Calculated properties

Compound	Space group	Method	Shear modulus [GPa]	Young's modulus [GPa]	Poisson ratio	Density [g/cm³]	Hydrostatic bulk modulus [GPa]	Universal anisotropy index
tetragonal Ti4CBi2	I4/mmm, no. 139	DFT-r2SCAN	40.1	104	0.29	7.90	84.2	1.1